{"compound": "sulvanite Cu3NbTe4", "space_group": "P-43m", "system": "vanadium incorporated on the niobium sublattice, under the most favorable growth conditions for the defect", "method": "r2SCAN+rVV10 with HSE06 band edges", "ΔHf (EF = E_VBM + Eg/2) [eV]": 0.02}